First-principles data

When three-step thermal ALD of Ir on Ir(111) ([Ir(chd)(EtCp)] → O₂ → H₂) (doses: 10 Pa for 2 s then 100 Pa for 10 s then 100 Pa for 10 s, with 5 s purges, chd: 1,3-cyclohexadiene) is calculated with a mean-field microkinetic model on RPBE//rev-vdW-DF2 (worse than guessing on published processes) (remark: this model missed its lab check; the model has no sink for the precursor's carbon, so any that stays limits growth; etching; that may be false, as this functional puts deposition too far uphill; etching may be this functional's error), the net Ir deposition per ALD cycle at 100 °C is -40 atoms/nm², the net Ir deposition per ALD cycle at 200 °C is -1300 atoms/nm², the net Ir deposition per ALD cycle at 300 °C is -12000 atoms/nm² and the net Ir deposition per ALD cycle at 400 °C is -49000 atoms/nm².